Computed values

r2SCAN+rVV10 and r2SCAN predicts that BaGa2GeSe6 (P1) (remark: signs depend on the cell's orientation) has a piezoelectric stress coefficient (e31) of -0.07 C/m², a piezoelectric stress coefficient (e32) of -0.04 C/m², a piezoelectric stress coefficient (e33) of -0.43 C/m², a piezoelectric stress coefficient (e34) of -0.25 C/m², a piezoelectric stress coefficient (e35) of -0.06 C/m² and a piezoelectric stress coefficient (e36) of -0.15 C/m².

PBEsol+U predicts that IrLaSbO₆ (P312, trigonal) (remark: signs depend on the cell's orientation) has a piezoelectric stress coefficient (e14) of 0.14 C/m² and a piezoelectric stress coefficient (e22) of -0.28 C/m².

r²SCAN gives Ca₇H₁₂Cl₂ (P-6, hexagonal) (remark: signs depend on the cell's orientation) a piezoelectric stress coefficient (e11) of 0.14 C/m² and a piezoelectric stress coefficient (e22) of 0.10 C/m².

r2SCAN+rVV10 and r2SCAN gives ZnSr₂As₂ (Cmc2₁, orthorhombic) (remark: signs depend on the cell's orientation) a piezoelectric stress coefficient (e15) of -0.08 C/m², a piezoelectric stress coefficient (e24) of -0.47 C/m², a piezoelectric stress coefficient (e31) of -0.02 C/m², a piezoelectric stress coefficient (e32) of -0.84 C/m² and a piezoelectric stress coefficient (e33) of 0.92 C/m².

r2SCAN+rVV10 and r2SCAN predicts that BaCaZnP2 (Cmc21) (remark: signs depend on the cell's orientation) has a piezoelectric stress coefficient (e15) of 0.18 C/m², a piezoelectric stress coefficient (e24) of 0.37 C/m², a piezoelectric stress coefficient (e31) of 0.22 C/m², a piezoelectric stress coefficient (e32) of 0.69 C/m² and a piezoelectric stress coefficient (e33) of -1.12 C/m².

r2SCAN+rVV10 and r2SCAN gives Cu3TaTe4 (P-43m) (remark: signs depend on the cell's orientation) a piezoelectric stress coefficient (e14) of -0.09 C/m².

r²SCAN gives InO(OH) (Pmn21) (remark: signs depend on the cell's orientation) a piezoelectric stress coefficient (e15) of -0.21 C/m², a piezoelectric stress coefficient (e24) of 0.25 C/m², a piezoelectric stress coefficient (e31) of 0.18 C/m², a piezoelectric stress coefficient (e32) of 0.57 C/m² and a piezoelectric stress coefficient (e33) of 1.09 C/m².

r2SCAN+rVV10 and r2SCAN predicts that SnHPO3 (Cc) (remark: signs depend on the cell's orientation) has a piezoelectric stress coefficient (e31) of 0.32 C/m², a piezoelectric stress coefficient (e32) of 0.34 C/m², a piezoelectric stress coefficient (e33) of 0.66 C/m² and a piezoelectric stress coefficient (e35) of 0.02 C/m².

r2SCAN+rVV10 and r2SCAN gives SnAg₂SrSeS₃ (P1, triclinic) (remark: signs depend on the cell's orientation) a piezoelectric stress coefficient (e21) of -0.12 C/m², a piezoelectric stress coefficient (e22) of -0.08 C/m², a piezoelectric stress coefficient (e23) of -0.03 C/m², a piezoelectric stress coefficient (e24) of 0.06 C/m², a piezoelectric stress coefficient (e25) of 0.02 C/m² and a piezoelectric stress coefficient (e26) of 0.08 C/m².

r²SCAN predicts that ZnAlBS4 (I-4) (remark: signs depend on the cell's orientation) has a piezoelectric stress coefficient (e14) of -0.10 C/m², a piezoelectric stress coefficient (e15) of 0.01 C/m², a piezoelectric stress coefficient (e31) of 0.05 C/m² and a piezoelectric stress coefficient (e36) of -0.17 C/m².

r²SCAN gives CdCu₂SiSe₃S (Cm, monoclinic) (remark: signs depend on the cell's orientation) a piezoelectric stress coefficient (e11) of 0.01 C/m², a piezoelectric stress coefficient (e12) of 0.03 C/m², a piezoelectric stress coefficient (e13) of 0.02 C/m², a piezoelectric stress coefficient (e15) of -0.20 C/m², a piezoelectric stress coefficient (e24) of 0.23 C/m² and a piezoelectric stress coefficient (e26) of 0.02 C/m².

r2SCAN+U and HSE06 predicts that VCr₂ZnO₆ (P1, triclinic) (remark: signs depend on the cell's orientation) has a piezoelectric stress coefficient (e11) of -0.18 C/m², a piezoelectric stress coefficient (e12) of -0.81 C/m², a piezoelectric stress coefficient (e13) of -0.21 C/m², a piezoelectric stress coefficient (e14) of 0.14 C/m², a piezoelectric stress coefficient (e15) of -0.82 C/m² and a piezoelectric stress coefficient (e16) of -0.30 C/m².